Calculated properties

Q: What does transition-state theory on r2SCAN+rVV10 give for the reaction O-H* + Hf(NMe2)4 → O-Hf(NMe2)3* + HNMe2 (Hf(NMe2)4 = tetrakis(dimethylamido)hafnium) at a full inhibitor layer of butyltrihydroxysilane (bound by Si(nBu)(OH)3 + OH* → SiC4H11O3* + H2O; 4.2 per nm²), less one molecule per cell, on amorphous HfO2 surface with an OH density of 6.7 nm⁻² (1.19 nm² slab cell, gas phase at 10 Pa) (remark: not checked against measurements; one patch of a glass that a learned potential made; the inhibitors move aside, over an unknown barrier; the reference layer relaxed to a lower form; with estimated vibrations)?
A: The log10 of the net rate per site in s⁻¹ at 150 °C, ignoring competing reactions is -29.8, the log10 of the net rate per site in s⁻¹ at 250 °C, ignoring competing reactions is -25.2 and the log10 of the net rate per site in s⁻¹ at 350 °C, ignoring competing reactions is -22.0.

Q: What does transition-state theory on rev-vdW-DF2//r2SCAN+rVV10 give for the reaction WF6 → WF5* + F* at a full inhibitor layer of butanethiol (bound by BuSH → C4H9S* + ½ H2; 6.1 per nm²) on clean W(110) surface (1.48 nm² slab cell, gas phase at 10 Pa) (remark: not checked against measurements; from a constrained structure, not a true saddle; its electronic state is in doubt; the adsorbed precursor is ionized, so this holds only at about one per cell; the final products' energy is unknown; the inhibitors move aside, over an unknown barrier; the top may be a constrained point on the way into the layer; with estimated vibrations)?
A: The log10 of the net rate per site in s⁻¹ at 250 °C, ignoring competing reactions is -25.5, the log10 of the net rate per site in s⁻¹ at 400 °C, ignoring competing reactions is -19.7 and the log10 of the net rate per site in s⁻¹ at 550 °C, ignoring competing reactions is -16.0.

Task: estimate the transition-state theory on rev-vdW-DF2//r2SCAN+rVV10 result for the reaction Ir(MeCp)(chd) → C12H14Ir* + H* (by C-H scission; Ir(MeCp)(chd) = (1,3-cyclohexadiene)(methylcyclopentadienyl)iridium) at a full inhibitor layer of aniline (bound by aniline → C6H6N* + ½ H2; 5.4 per nm²), less one molecule per cell, on clean Cu(111) surface (1.48 nm² slab cell, gas phase at 10 Pa) (remark: not checked against measurements; assumes that the H is carried off; with estimated vibrations).
Answer: log10 of the net rate per site in s⁻¹ at 150 °C, ignoring competing reactions -28.2, log10 of the net rate per site in s⁻¹ at 250 °C, ignoring competing reactions -23.0 and log10 of the net rate per site in s⁻¹ at 350 °C, ignoring competing reactions -19.4

Q: What does transition-state theory on r2SCAN+rVV10 give for the reaction O-[C6H11]* + HfCl4 → O-HfCl3* + [C6H11]Cl at a full inhibitor layer of 3-hexyne (bound by hexyne + H* → C6H11*; 2.7 per nm²) on amorphous WO3 with an OH density of 4.1 nm⁻², as a model of native W oxide (1.46 nm² slab cell, gas phase at 10 Pa) (remark: not checked against measurements; from a constrained structure, not a true saddle; one patch of a glass that a learned potential made; the separated products may be too high; with estimated vibrations)?
A: The log10 of the net rate per site in s⁻¹ at 150 °C, ignoring competing reactions is -16.4, the log10 of the net rate per site in s⁻¹ at 250 °C, ignoring competing reactions is -13.5 and the log10 of the net rate per site in s⁻¹ at 350 °C, ignoring competing reactions is -11.4.